First-principles data

Calculations on GeSn2N4 (space group Pm) with SevenNet-l3i5+D3(BJ) (machine-learned potential) yield a frequency of the highest optical mode at Γ in the computed cell of 805.8 1/cm.
With r²SCAN, we obtain for a sheet of Bi2SSeTe (space group R3m) (1 layer) a calculated E_g (direct) of 1.473 eV.
Calculations on a 2D sheet of silicon disulfide (space group P42/nmc) (2L) with r2SCAN+D3(BJ) yield an average electron effective mass of 0.27 m0.
Calculations on Al3Ga3As3Sb2P (space group P31m) with LDA yield an incompressibility of 70 GPa.
With PBEsol, we obtain for ordered Mg0.4Cd0.4Hg0.2Te (space group R3m) a second-order elastic constant C13 of 26.86 GPa, a second-order elastic constant C33 of 61.89 GPa, a second-order elastic constant C44 of 11.05 GPa and a polycrystalline Poisson's ratio ν (Hill average) of 0.352.
Calculations on a CuLiS2(100) slab (space group Pnnm) (8.8 Å thick layer) with PBEsol yield a surface energy of 0.34 J m-2.
Calculations on a WVCN(11-20) slab (space group R3m) (7.5 Å thick layer) with PBEsol yield an E_vac − E_F of 4.31 eV.
With HSE06@PBE, we obtain for the (100) surface of rutile HfO2 (space group P42/mnm) (4.9 Å film) a calculated E_g (direct) of 6.007 eV. Experiment gives bulk HfO2 (phase not stated) a smallest direct gap of 5.9 eV.
Calculations on B2 NiAl (space group Pm-3m) with optB86b-vdW (remark: doubtful: it includes the strain energy of another functional's geometry) yield a formation energy per atom of -0.67 eV per atom. As measured, it has a formation enthalpy of -120 kJ/mol (B2).
Calculations on a 2D sheet of indium monosulfide with HSE06@PBE yield a calculated band gap E_g of 2.82 eV.
With PBEsol, we obtain for an ordered LiTa0.5Nb0.5O3(11-20) slab (space group R-3) (10.3 Å thick layer) a CBM depth below vacuum of 3.93 eV.
Calculations on a 2D sheet of ordered CrBr1.5Cl1.5 with PBE+rVV10L+U (remark: doubtful) yield an ionization potential of 6.94 eV.
With PBE, we obtain for V_C (q = 0) (site 5 of 5) in ordered Sn0.2Si0.8C (space group R3m) (periodic cell with 30 atoms) an average outward relaxation of the first-neighbor shell around the defect of -0.097 Å and a largest displacement of a host atom of 0.162 Å.
Calculations on a WSiGe(010) slab (space group Pmmn) (16.1 Å thick layer) with PBE yield a nearest-neighbor distance averaged over all atoms of 2.624 Å, a slab thickness d between the centres of the outermost atoms of 15.16 Å and a shortest interatomic distance d_min of 2.510 Å.
Calculations on InAuTe2 (space group P3m1) with MACE-MPA-0 (machine-learned potential) yield a lowest ω_opt(Γ) (< 0 if imaginary) of 24.25 1/cm.
Calculations on Si6SnC5 (space group P31m) with PBEsol+D3(BJ) yield a V/N of 12.3 Å3/atom.
Calculations on a 2D sheet of BiSbSeTe2 (space group C2/m) (2L) with PBE+D3(BJ) yield a CBM depth below vacuum of 4.47 eV.
With PBEsol, we obtain for perovskite BaZrS3 (space group Pnma) a V/N of 24.4 Å3/atom.
With HSE06@PBE, we obtain for selenium disulfide (space group C2) a calculated band gap E_g of 2.13 eV.
Calculations on SrCaW2O8 (space group I-4) with WC yield a calculated maximum bandgap in the neighbourhood of the Fermi energy of 4.149 eV and a calculated HOMO-LUMO energy gap ΔE_HL of 4.149 eV.
Calculations on an ordered AlP0.5As0.5(11-20) slab (space group R3m) (7.9 Å thick layer) with PBE0@PBE yield a calculated band gap E_g of 2.54 eV.
With r²SCAN, we obtain for Sb_Si (site 4 of 7) in ordered Ge0.125Si0.875 (space group P21/m) (1 out of 28) a calculated maximum bandgap in the neighbourhood of the Fermi energy of 0.449 eV and a calculated HOMO-LUMO energy gap ΔE_HL of 0.000 eV.
With HSE06, we obtain for chalcopyrite zinc germanium arsenide a calculated band gap E_g of 1.07 eV. Experiment gives it a band gap of 1.15 eV (chalcopyrite, 300 K).
Calculations on the (11-20) surface of Al2CS (space group R3m) (10.4 Å film) with PBE yield an ionization potential of 4.77 eV.
With PET-OMat-S (machine-learned potential), we obtain for NiGdSi (space group P4/nmm) a formation energy per atom of -0.76 eV per atom.
With PBEsol, we obtain for a MoW2N3(11-20) slab (space group P-6m2) (4.3 Å thick layer) a nearest-neighbor distance averaged over all atoms of 2.077 Å, a slab thickness d between the centres of the outermost atoms of 2.685 Å and a shortest interatomic distance d_min of 2.038 Å.
Calculations on Cu_Ni (site 2 of 3) in Ni6CoFe7 (space group P4/mmm) (16.7% Cu doping) with r²SCAN yield a DOS near E_F (about ±0.4 eV) of 0.628 states/eV per atom, an electron spin polarization in an energy window around E_F of -58.69 %, a net magnetic moment of the simulation cell (spin only) of 24.78 μB and a largest local spin magnetic moment μ_spin of 2.886 μB.
Calculations on CaSrZr2O6 (space group Amm2) with mBJ (remark: doubtful) yield a hole eff. mass (directional harmonic avg.) of 1.957 m0.
Calculations on an InBP2(11-20) slab (space group R3m) (5.5 Å thick layer) with RPBE yield a surface energy of 0.01 J m-2.
Calculations on the (110) surface of zinc-blende GaN (space group F-43m) (8.0 Å film) with PBE yield an ionization potential of 5.72 eV. In experiments on GaN (P63mc), the ionisation energy is 7.5 eV (p-type; sum of electron affinity and band gap).
With WC, we obtain for the (11-20) surface of SnSi2Ge3 (space group P3m1) (8.1 Å film, hydrogen-capped) a CBM depth below vacuum of 3.27 eV.
With rev-vdW-DF2, we obtain for a 2D sheet of boron nitride (space group P-6m2) (1-layer-thick film) an ionization potential of 5.98 eV.